Calculated properties

* CaScSe2 (space group P4/nmm), (100) surface, 4.0 Å film: vdW-DF3-opt2 work function 3.06 eV
* AgAuCuPd (space group P4mm): PBEsol bulk elastic modulus 163 GPa
* Mg₄SbSn (101) surface (space group P4/mmm), 7.8 Å film: LDA density of states N(E) averaged over approximately E_F ± 0.2 eV 0.238 states/eV per atom
* Hf5GaSb3 (space group P63/mcm), Bi substituting for Sb, 1 in 12: r2SCAN substitutional energy 0.99 eV
* Sn₂SrZn₂ (100) surface (space group P2₁/m), 14.0 Å film: PBEsol (remark: doubtful) density of states N(E) averaged over approximately E_F ± 0.2 eV 0.282 states/eV per atom
* Zr3TaSe7Te (space group Cm), neutral Te interstitial, 36-atom cell, from the pure elements: rev-vdW-DF2 (remark: doubtful: it includes the strain energy of another functional's geometry) energy of formation 2.90 eV
* NTiZr₂ (112̄0) surface (space group P6₃/mmc), 7.9 Å film: HSE06 computed energy gap 0.00 eV
* B₂Nb₃ (101) surface (space group P4/mbm), 4.3 Å film: PBEsol work function 3.82 eV [expt.: B2Nb3 (P4/mbm): work function = 3.35 eV (extrapolated to 0 K from linear high-temperature dependence)]
* Ru₂Y₃Zn (110) surface (space group P4/mmm), 9.6 Å film: HSEsol work function 3.61 eV
* PrC₃O₆H₃ (space group R3m), phosphorus on the oxygen site (3-fold site), 1 in 12: HSEsol computed HOMO-LUMO gap 1.742 eV, net magnetic moment of the simulation cell (spin only) 3 Bohr magnetons, highest spin magnetic moment among all atomic sites 1.917 Bohr magnetons
* zinc metasilicate (space group Pnma): MACE-MPA-0 (machine-learned potential) arithmetic mean of the Voigt and Reuss shear moduli 127.8 GPa, E_Hill 324.3 GPa, largest normal-mode wavenumber at the simulation cell's Brillouin-zone center 802.7 1/cm, Poisson's ratio (Voigt–Reuss–Hill average) 0.268, longitudinal acoustic velocity (polycrystalline average) 8.597 km s⁻¹, aggregate shear-wave velocity V_S 4.837 km s⁻¹
* PtSe₂TaTe₂ (space group P3̄m1): r2SCAN+rVV10 lattice parameter a 3.711 Å, lattice parameter c 12.34 Å